MgIrIn (#131); r2SCAN; field gradient Vzz (Ir): -21.7 ×10²¹ V/m²; field gradient's asymmetry (Ir): 0.00
Y2ZrIr2 (#71); r2SCAN; field gradient Vzz (Ir): 17.5 ×10²¹ V/m²; field gradient's asymmetry (Ir): 0.39; quadrupole coupling size (Ir): 346 MHz; highest NQR line (Ir): 177 MHz
ScIr3Ge7 (R-3c); r2SCAN; field gradient Vzz (Ir): 6.77 ×10²¹ V/m²; field gradient's asymmetry (Ir): 0.53; quadrupole coupling size (Ir): 134 MHz; highest NQR line (Ir): 69.8 MHz
SrY2Ir2 (#139); r2SCAN; field gradient Vzz (Ir): -12.3 ×10²¹ V/m²; field gradient's asymmetry (Ir): 0.00; quadrupole coupling size (Ir): 242 MHz; highest NQR line (Ir): 121 MHz
Hf6AuAs2 (#189); r2SCAN; field gradient Vzz (Au): 10.2 ×10²¹ V/m²; field gradient's asymmetry (Au): 0.00; quadrupole coupling size (Au): 134 MHz; highest NQR line (Au): 67.2 MHz
BaAu2O4 (#88); r2SCAN; field gradient Vzz (Au): 12.6 ×10²¹ V/m²; field gradient's asymmetry (Au): 0.39
Na2SrOsCl8 (#10); r2SCAN+rVV10; field gradient Vzz (Os): 30.4 ×10²¹ V/m²; field gradient's asymmetry (Os): 0.06; quadrupole coupling size (Os): 631 MHz; highest NQR line (Os): 316 MHz
Ba5In2Ga (#55); r2SCAN; field gradient Vzz (In): -10.3 ×10²¹ V/m²; field gradient's asymmetry (In): 0.11; quadrupole coupling size (In): 192 MHz; highest NQR line (In): 32.0 MHz; field gradient Vzz (Ga): 4.02 ×10²¹ V/m²; field gradient's asymmetry (Ga): 0.64
BaOs2F12 (#2); r2SCAN+rVV10; field gradient Vzz (Os): -2.64 ×10²¹ V/m²; field gradient's asymmetry (Os): 0.66
Ti3Ir2Pt (#65); r2SCAN; field gradient Vzz (Ir): 7.27 ×10²¹ V/m²; field gradient's asymmetry (Ir): 0.02; quadrupole coupling size (Ir): 143 MHz; highest NQR line (Ir): 71.7 MHz; field gradient Vzz (Pt): 5.99 ×10²¹ V/m²; field gradient's asymmetry (Pt): 0.09
AuPb3 (#121); r2SCAN; field gradient Vzz (Au): 7.24 ×10²¹ V/m²; field gradient's asymmetry (Au): 0.93; quadrupole coupling size (Au): 95.7 MHz; highest NQR line (Au): 54.3 MHz
Sr4IrAu (#123); r2SCAN; field gradient Vzz (Ir): -0.98 ×10²¹ V/m²; field gradient's asymmetry (Ir): 0.00
Mg3Rh2PtIn3 (#189); r2SCAN; field gradient Vzz (Pt): 9.74 ×10²¹ V/m²; field gradient's asymmetry (Pt): 0.00
Pt2SnSb (#187); r2SCAN; field gradient Vzz (Pt): -12.6 ×10²¹ V/m²; field gradient's asymmetry (Pt): 0.00
NiAlIrO6 (#163); r2SCAN+U; field gradient Vzz (Ir): 15.1 ×10²¹ V/m²; field gradient's asymmetry (Ir): 0.00; quadrupole coupling size (Ir): 298 MHz; highest NQR line (Ir): 149 MHz
Hf2Fe3Ir (P63/mmc); r2SCAN; field gradient Vzz (Ir): -2.69 ×10²¹ V/m²; field gradient's asymmetry (Ir): 0.00; quadrupole coupling size (Ir): 53.0 MHz; highest NQR line (Ir): 26.5 MHz
La2CuSi (#11); r2SCAN; field gradient Vzz (Cu): 6.65 ×10²¹ V/m²; field gradient's asymmetry (Cu): 0.62; quadrupole coupling size (Cu): 35.4 MHz; highest NQR line (Cu): 18.8 MHz; field gradient Vzz (Si): 0.56 ×10²¹ V/m²; field gradient's asymmetry (Si): 0.35
LaIrO3 (#62); r2SCAN; field gradient Vzz (Ir): -6.17 ×10²¹ V/m²; field gradient's asymmetry (Ir): 0.46
K2HgTiS4 (#82); r2SCAN+rVV10; field gradient Vzz (Hg): 28.9 ×10²¹ V/m²; field gradient's asymmetry (Hg): 0.00; quadrupole coupling size (Hg): 270 MHz; highest NQR line (Hg): 135 MHz
Ba4Al3Si (#25); r2SCAN; field gradient Vzz (Si): 1.97 ×10²¹ V/m²; field gradient's asymmetry (Si): 0.92
Hf4CuAu (#123); r2SCAN; field gradient Vzz (Au): -21.1 ×10²¹ V/m²; field gradient's asymmetry (Au): 0.00
Ca8Rh2Au (#8); r2SCAN; field gradient Vzz (Au): 10.5 ×10²¹ V/m²; field gradient's asymmetry (Au): 0.69; quadrupole coupling size (Au): 138 MHz; highest NQR line (Au): 74.4 MHz
Sr5Mg2Zn (#55); r2SCAN; field gradient Vzz (Mg): -0.41 ×10²¹ V/m²; field gradient's asymmetry (Mg): 0.98; quadrupole coupling size (Mg): 1.98 MHz; highest NQR line (Mg): 0.527 MHz; field gradient Vzz (Zn): 3.08 ×10²¹ V/m²; field gradient's asymmetry (Zn): 0.36
Mg5Pd2AuIn2 (#127); r2SCAN; field gradient Vzz (Au): -4.35 ×10²¹ V/m²; field gradient's asymmetry (Au): 0.00
YbPt3Ga2 (#191); r2SCAN; field gradient Vzz (Pt): -10.1 ×10²¹ V/m²; field gradient's asymmetry (Pt): 0.71
Cu14AuAs (#38); r2SCAN; field gradient Vzz (Au): -13.2 ×10²¹ V/m²; field gradient's asymmetry (Au): 0.94; quadrupole coupling size (Au): 174 MHz; highest NQR line (Au): 99.1 MHz
AuTe2I (#51); r2SCAN+rVV10; field gradient Vzz (Au): 17.9 ×10²¹ V/m²; field gradient's asymmetry (Au): 0.32; quadrupole coupling size (Au): 237 MHz; highest NQR line (Au): 121 MHz
La4PtSn8 (#25); r2SCAN; field gradient Vzz (Pt): -4.10 ×10²¹ V/m²; field gradient's asymmetry (Pt): 0.48
LaYIr (#12); r2SCAN; field gradient Vzz (Ir): 32.0 ×10²¹ V/m²; field gradient's asymmetry (Ir): 0.06; quadrupole coupling size (Ir): 632 MHz; highest NQR line (Ir): 316 MHz
RbZnAuSe2 (#67); r2SCAN+rVV10; field gradient Vzz (Au): -44.5 ×10²¹ V/m²; field gradient's asymmetry (Au): 0.65; quadrupole coupling size (Au): 589 MHz; highest NQR line (Au): 315 MHz
ordered Hf0.5Zr0.5Pt2Zn (#123); r2SCAN; field gradient Vzz (Hf): -4.26 ×10²¹ V/m²; quadrupole coupling size (Hf): 347 MHz; highest NQR line (Hf): 74.3 MHz
Hf2Pd5Pt5 (#12); r2SCAN; field gradient Vzz (Hf): 5.90 ×10²¹ V/m²; field gradient's asymmetry (Hf): 0.06; quadrupole coupling size (Hf): 481 MHz; highest NQR line (Hf): 103 MHz